hexagonal La2O3 (P-3m1), Al on La's site next to N on O's site, charge +2, at a 4-fold site of O, C1 symmetry, local vibrational mode: the highest of 5, mainly a stretch of O-N by r²SCAN → fractional contribution of the defect's nitrogen atom to the kinetic energy of the mode 0.54, fraction of the mode's kinetic energy on one O atom 1.38 Å from the defect N atom 0.45, vibration angle of the defect's N atom with respect to the c-axis 51 °
zinc-blende InP (F-43m), Si–O defect pair (SiIn–OP), charge 0, Cs symmetry, local vibrational mode: the 3rd highest of 8 by r²SCAN → fractional contribution of the defect's silicon atom to the kinetic energy of the mode 0.44, mode KE fraction on one P at 2.30 Å from defect Si (higher of 2 values) 0.22, kinetic energy fraction of the mode localized on the smaller contributor of the 2 P neighbors at 2.30 Å from the defect Si 0.21, fractional contribution of the defect's oxygen atom to the kinetic energy of the mode 0.07, squared amplitude of the normalized mass-weighted eigenvector on a P atom 2.40 Å from the defect Si 0.03, vibration angle of the defect's Si atom from a ⟨100⟩ direction 1 °
zinc-blende SiGe (F-43m), B on Ge's site next to interstitial O, an ordered alloy, charge -1, Cs symmetry, local vibrational mode: the 11th highest of 11, in a phonon gap by r²SCAN → squared amplitude of the normalized mass-weighted eigenvector on a Si atom 2.11 Å from the defect B 0.04
diamond-cubic Ge (Fd-3m), O–N defect pair (Oᵢ–N_Ge), at the measured lattice, charge +1, Cs symmetry, local vibrational mode: the 5th highest of 5 by r²SCAN → fractional contribution of the defect's nitrogen atom to the kinetic energy of the mode 0.84, squared amplitude of the normalized mass-weighted eigenvector on a Ge atom 1.75 Å from the defect O 0.05, squared amplitude of the normalized mass-weighted eigenvector on a Ge atom 2.05 Å from the defect N 0.04, vibration angle of the defect's N atom from a ⟨110⟩ direction 0 °
baddeleyite (ZrO₂), N–La defect pair (NO–LaZr), charge 0, at a 4-fold site of O, C1 symmetry, local vibrational mode: the only one, mainly a stretch of O-N by r²SCAN (remark: may lie within the host's longitudinal optical band) → fractional contribution of the defect's nitrogen atom to the kinetic energy of the mode 0.52, fraction of the mode's kinetic energy on one O atom 1.51 Å from the defect N atom 0.43
HfO2 (Pca21), N on O's site next to Sc on Hf's site, charge 0, at a 3-fold site of O, C1 symmetry, local vibrational mode: the only one, mainly a stretch of O-N by r²SCAN (remark: may lie within the host's longitudinal optical band) → fractional contribution of the defect's nitrogen atom to the kinetic energy of the mode 0.46, fraction of the mode's kinetic energy on one O atom 1.53 Å from the defect N atom 0.31
hexagonal GeO₂, Si–Hf defect pair (SiGe–HfGe), charge 0, C1 symmetry, local vibrational mode: the 3rd highest of 9, mainly a stretch of O-Si by r²SCAN (remark: may lie within the host's longitudinal optical band) → fraction of the mode's kinetic energy on one O atom 1.64 Å from the defect Si atom 0.59, fractional contribution of the defect's silicon atom to the kinetic energy of the mode 0.17, fraction of the mode's kinetic energy on one O atom 1.63 Å from the defect Si atom 0.03
4H-SiC (P6₃mc), Mg–Ga defect pair (MgSi–GaSi), 4H polytype, charge 0, Cs symmetry, local vibrational mode: the 3rd highest of 3, mostly of atoms other than the defect's Mg, in a phonon gap by r²SCAN → squared amplitude of the normalized mass-weighted eigenvector on a C atom 2.15 Å from the defect Mg 0.29, squared amplitude of the normalized mass-weighted eigenvector on a C atom 2.12 Å from the defect Mg 0.19, fractional contribution of the defect's magnesium atom to the kinetic energy of the mode 0.03, squared amplitude of the normalized mass-weighted eigenvector on a C atom 2.08 Å from the defect Mg 0.03